Simulation summary

According to r²SCAN, MgB2C2 (space group Cmce) has an enthalpy of formation of -0.23 eV per atom. According to r²SCAN, Ga2Se2S (space group Cc) has a largest electro-optic tensor element rij of 5.66 pm/V, a largest product of the cubed refractive index and the Pockels coefficient of 91.0 pm/V and a largest n³r divided by the dielectric constant along the field of 7.67 pm/V. At the HSE06 with spin–orbit coupling level, hole carriers in tetragonal Al2TeS2 (space group I41md) shows a Seebeck coefficient α for a doping density of 1e+18/cm³ at 300 K of 708 μV K⁻¹, a Seebeck coefficient α for a doping density of 1e+19/cm³ at 300 K of 510 μV K⁻¹, a Seebeck coefficient α for a doping density of 1e+20/cm³ at 300 K of 311 μV K⁻¹ and a Seebeck coefficient α for a doping density of 1e+21/cm³ at 300 K of 113 μV K⁻¹. According to r²SCAN, hexagonal Tl3AsO4 (thallium(I) arsenate) (space group P63) has an electron Fröhlich coupling constant of 2.31, a stabilisation energy of the electron polaron of 65 meV, an e⁻ polaron eff. mass of 0.62 mₑ, a Frohlich coupling strength for holes of 4.48, a hole-polaron binding energy Eb of 132 meV and an effective mass of the hole polaron of 5.2 mₑ. According to HSE, monoclinic LuBiO4 (space group P21/c) has a high-frequency dielectric constant of 4.97, a real part of the refractive index of 2.23, a birefringence of 0.096, a sub-gap reflectivity R of 0.145 and an αe of 10.7 Å³ per formula unit. According to r²SCAN, monoclinic FeV2Se4 (space group Cm) (at 300 K) has a lattice thermal conductivity κL of 2.9 W m-1 K-1, a monoisotopic lattice thermal conductivity of 2.9 W m-1 K-1, a lattice contribution to the thermal conductivity with 100 nm grains of 2.1 W m-1 K-1, a phonon thermal diffusivity of 1.4 mm²/s, a volumetric specific heat at constant volume of 2.03 MJ/(m³ K) and an anharmonic phonon line width in % of frequency (heat-capacity-weighted average) of 1.7. According to r2SCAN with spin–orbit coupling, hole carriers in gamma′-gallium(II) selenide has a peak τ-scaled power factor σS²/τ at 300 K of 5.2 ×10¹⁰ W/(m K² s), a peak τ-scaled power factor σS²/τ at 600 K of 13 ×10¹⁰ W/(m K² s) and a peak τ-scaled power factor σS²/τ at 900 K of 22 ×10¹⁰ W/(m K² s). At the r2SCAN with spin–orbit coupling level, holes in NaBS2 (space group R-3c) shows a peak τ-scaled power factor σS²/τ at 300 K under the constraint abs(S) ≥ 100 μV K⁻¹ of 7.2 ×10¹⁰ W/(m K² s). At the r2SCAN with spin–orbit coupling level, n-type conduction in monoclinic Lu(SeO3)F (space group P21/m) shows a Seebeck coefficient α for a doping density of 1e+18/cm³ at 600 K of -663 μV K⁻¹, a Seebeck coefficient α for a doping density of 1e+19/cm³ at 600 K of -465 μV K⁻¹, a Seebeck coefficient α for a doping density of 1e+20/cm³ at 600 K of -270 μV K⁻¹ and a Seebeck coefficient α for a doping density of 1e+21/cm³ at 600 K of -104 μV K⁻¹. According to r2SCAN+rVV10, Sr2MgP2 (space group Cmc21) has an average second-order on-site IFC of Sr atoms of 80 N/m, an average second-order on-site IFC of Mg atoms of 93 N/m and an average second-order on-site IFC of P atoms of 99 N/m. According to r2SCAN with spin–orbit coupling, Ba2YInTe5 (space group Cmc21) (remark: The undoped crystal's own electrons and holes change the coefficient by 10 μV/K or more up to 10¹⁸ per cm³ at 900 K, and the second set's often at heavier doping and lower temperature too. Those values hang on the gap, and on giving electrons and holes the same relaxation time. r2SCAN usually makes a gap too narrow. HSE06 gives these bands a gap of 1.14 eV) has an intrinsic electron or hole concentration at 600 K of 7.9e+15 per cm³ and an intrinsic electron or hole concentration at 900 K of 2.7e+17 per cm³. At the r²SCAN level, monoclinic NdS2 (neodymium disulfide) (space group P21/c) (at 300 K) shows an a-axis phonon thermal conductivity κph of 2.9 W m-1 K-1, a κ_lat (b axis) of 3.2 W m-1 K-1 and a κL along c of 3.1 W m-1 K-1. According to r²SCAN, monoclinic Sr2Bi2O2Se3 (space group C2/m) (at 300 K) has a median phonon MFP for thermal transport of 8.6 nm, a v_median of heat-carrying phonons of 1.6 km s⁻¹ and a median heat-carrier lifetime of 5.6 ps. At the r2SCAN with spin–orbit coupling level, n-type conduction in cubic Cs3Bi (caesium bismuthide) (space group Fm-3m) (remark: The undoped crystal's own electrons and holes change the coefficient by 10 μV/K or more up to 10¹⁸ per cm³ at 900 K, and the second set's often at heavier doping and lower temperature too. Those values hang on the gap, and on giving electrons and holes the same relaxation time. r2SCAN usually makes a gap too narrow. HSE06 gives these bands a gap of 0.54 eV) shows a peak τ-scaled power factor σS²/τ at 300 K under the constraint abs(S) ≥ 100 μV K⁻¹ of 1.5 ×10¹⁰ W/(m K² s). At the r2SCAN+U and r2SCAN level, rhombohedral ZnNi3O7 (space group R-3) shows a phonon frequency ω of the mode with the highest Raman intensity of 705 1/cm, a percent area of the most intense Raman band of 33, an absolute Raman efficiency of the dominant peak of 4100 ×10⁻⁹ per cm per sr, a spectrally integrated Raman efficiency (all bands) of 12000 ×10⁻⁹ per cm per sr and an isotropic average of the electronic dielectric tensor of 8.87. At the r²SCAN level, monoclinic Na3GaS3 (space group P21/c) shows a Na rms displacement from equilibrium along a, ⟨u_a²⟩^(1/2), at 298 K of 0.176 Å, an rms displacement of Na along the b axis at 298 K of 0.156 Å, a root-mean-square displacement of sodium along the c axis at 298 K of 0.177 Å, a Ga rms displacement from equilibrium along a, ⟨u_a²⟩^(1/2), at 298 K of 0.120 Å, an rms displacement of Ga along the b axis at 298 K of 0.126 Å and a root-mean-square displacement of gallium along the c axis at 298 K of 0.120 Å.